Calculated properties

PBEsol+DMFT gives Co_Fe in ScFe4Ga (#216) (1-in-16 replacement) a maximum dynamically screened moment of a d shell in the paramagnetic state of 1.504 μB and a largest instantaneous d-shell magnetic moment of 2.219 μB. PBEsol+DMFT gives MnPt2O6 (#162) a maximum dynamically screened moment of a d shell in the paramagnetic state of 3.010 μB and a largest instantaneous d-shell magnetic moment of 3.189 μB. PBEsol+DMFT gives Fe_Ni (site 2 of 3) in Co3Pd2Ni3 (#156) (x_Fe = 16.7%) a maximum dynamically screened moment of a d shell in the paramagnetic state of 2.206 μB and a largest instantaneous d-shell magnetic moment of 2.589 μB. PBEsol+DMFT gives Cr_Ga in α-AgGaO2 (#166) (x_Cr = 14.3%) a maximum dynamically screened moment of a d shell in the paramagnetic state of 2.942 μB and a largest instantaneous d-shell magnetic moment of 3.078 μB. PBEsol+DMFT gives Mn substituting for Fe in FeCoAs (P-62m) (1 in 9) a maximum dynamically screened moment of a d shell in the paramagnetic state of 3.066 μB and a largest instantaneous d-shell magnetic moment of 3.318 μB. PBEsol+DMFT gives a (0001)-oriented surface of CrCo3 (#194) (3.9-Å-thick slab) a maximum dynamically screened moment of a d shell in the paramagnetic state of 0.906 μB, a largest instantaneous d-shell magnetic moment of 2.417 μB and a mass enhancement factor of 1.889. PBEsol+DMFT predicts that Sr2Mn2O5 (#55) (remark: not the ground state) has a maximum dynamically screened moment of a d shell in the paramagnetic state of 3.846 μB and a largest instantaneous d-shell magnetic moment of 3.944 μB. PBEsol+DMFT predicts that V_Ti⁰ in TiCoAl (#107) (supercell size: 27 atoms) has a maximum dynamically screened moment of a d shell in the paramagnetic state of 0.284 μB and a largest instantaneous d-shell magnetic moment of 1.647 μB. PBEsol+DMFT gives ScCoC2 (#129) a maximum dynamically screened moment of a d shell in the paramagnetic state of 0.085 μB, a largest instantaneous d-shell magnetic moment of 1.415 μB and a mass enhancement factor of 1.187. PBEsol+DMFT predicts that Au_Mn⁰ in MnAu5Al (#123) (supercell size: 28 atoms) has a maximum dynamically screened moment of a d shell in the paramagnetic state of 3.950 μB and a largest instantaneous d-shell magnetic moment of 4.016 μB. PBEsol+DMFT gives Sb substituting for Al (site 2 of 2) in D022 VAl3 (I4/mmm) (1 in 27) a maximum dynamically screened moment of a d shell in the paramagnetic state of 0.246 μB and a largest instantaneous d-shell magnetic moment of 1.878 μB. PBEsol+DMFT gives Zr3TiO8 (I-42m) a maximum dynamically screened moment of a d shell in the paramagnetic state of 0.046 μB and a largest instantaneous d-shell magnetic moment of 1.182 μB. PBEsol+DMFT gives Co5Ni (#189) a maximum dynamically screened moment of a d shell in the paramagnetic state of 0.759 μB and a largest instantaneous d-shell magnetic moment of 1.606 μB. PBEsol+DMFT predicts that Al_Ti⁰ in ZrTi2Al5 (#12) (supercell size: 32 atoms) has a maximum dynamically screened moment of a d shell in the paramagnetic state of 0.264 μB and a largest instantaneous d-shell magnetic moment of 1.655 μB. PBEsol+DMFT predicts that Fe5Ge3 (#15) has a maximum dynamically screened moment of a d shell in the paramagnetic state of 1.792 μB and a largest instantaneous d-shell magnetic moment of 2.295 μB. PBEsol+DMFT predicts that the (10-10) surface of Ti6In2O (P-3m1) (10.2 Å film) has a maximum dynamically screened moment of a d shell in the paramagnetic state of 0.507 μB, a largest instantaneous d-shell magnetic moment of 1.720 μB and a mass enhancement factor of 1.454. PBEsol+DMFT predicts that a (100)-oriented surface of Rh2O3(II)-type Fe2O3 (13.8-Å-thick slab) has a maximum dynamically screened moment of a d shell in the paramagnetic state of 4.749 μB and a largest instantaneous d-shell magnetic moment of 4.772 μB. PBEsol+DMFT gives TiAu2 (#129) a maximum dynamically screened moment of a d shell in the paramagnetic state of 0.116 μB, a largest instantaneous d-shell magnetic moment of 1.656 μB and a mass enhancement factor of 1.140. PBEsol+DMFT predicts that Au_Mn in L21 Co2MnGa (1-in-8 replacement) has a maximum dynamically screened moment of a d shell in the paramagnetic state of 3.365 μB and a largest instantaneous d-shell magnetic moment of 3.564 μB. PBEsol+DMFT predicts that CsNaTiO3 (#63) has a maximum dynamically screened moment of a d shell in the paramagnetic state of 0.016 μB and a largest instantaneous d-shell magnetic moment of 1.207 μB. PBEsol+DMFT predicts that ordered Hf2.5Ti0.5CN2 (#164) has a maximum dynamically screened moment of a d shell in the paramagnetic state of 0.067 μB and a largest instantaneous d-shell magnetic moment of 1.450 μB. PBEsol+DMFT predicts that MnAl2 (Cmcm) (remark: not the ground state) has a maximum dynamically screened moment of a d shell in the paramagnetic state of 1.978 μB and a largest instantaneous d-shell magnetic moment of 2.600 μB. PBEsol+DMFT predicts that a slab model of the (100) surface of MnAu3 (roughly 8 Å in thickness, outermost Au sites occupied by Ag) has a maximum dynamically screened moment of a d shell in the paramagnetic state of 3.954 μB and a largest instantaneous d-shell magnetic moment of 4.008 μB. PBEsol+DMFT predicts that body-centered cubic V has a maximum dynamically screened moment of a d shell in the paramagnetic state of 0.347 μB and a largest instantaneous d-shell magnetic moment of 1.930 μB. PBEsol+DMFT gives Vac_O⁰ (site 8 of 12) in V5O12 (#1) (supercell size: 34 atoms) a maximum dynamically screened moment of a d shell in the paramagnetic state of 0.928 μB and a largest instantaneous d-shell magnetic moment of 1.607 μB. PBEsol+DMFT predicts that MnPtSe4 (P2/m) has a maximum dynamically screened moment of a d shell in the paramagnetic state of 3.513 μB and a largest instantaneous d-shell magnetic moment of 3.709 μB. PBEsol+DMFT predicts that a (101)-oriented surface of Ba2CaCu2ZnO6 (#123) (3.7-Å-thick slab) has a maximum dynamically screened moment of a d shell in the paramagnetic state of 0.827 μB and a largest instantaneous d-shell magnetic moment of 0.933 μB. PBEsol+DMFT gives a neutral Cr vacancy in MgCr2Te4 (Fd-3m) (28-atom cell) a maximum dynamically screened moment of a d shell in the paramagnetic state of 3.441 μB and a largest instantaneous d-shell magnetic moment of 3.636 μB. PBEsol+DMFT gives a neutral O vacancy (site 2 of 3) in NiTl2PbO6 (C2) (30-atom cell) a maximum dynamically screened moment of a d shell in the paramagnetic state of 1.821 μB and a largest instantaneous d-shell magnetic moment of 1.887 μB. PBEsol+DMFT predicts that a (001)-oriented surface of CaMn4Ge6 (#121) (4.4-Å-thick slab) has a maximum dynamically screened moment of a d shell in the paramagnetic state of 2.670 μB and a largest instantaneous d-shell magnetic moment of 3.065 μB. PBEsol+DMFT predicts that Fe substituting for Ir in Ca3Ir2Ge4 (C2/m) (1 in 8) has a maximum dynamically screened moment of a d shell in the paramagnetic state of 0.606 μB and a largest instantaneous d-shell magnetic moment of 1.839 μB. PBEsol+DMFT predicts that a (010)-oriented surface of Sr2Ni2As2N (#12) (4.0-Å-thick slab) has a maximum dynamically screened moment of a d shell in the paramagnetic state of 0.136 μB, a largest instantaneous d-shell magnetic moment of 1.072 μB and a mass enhancement factor of 1.276.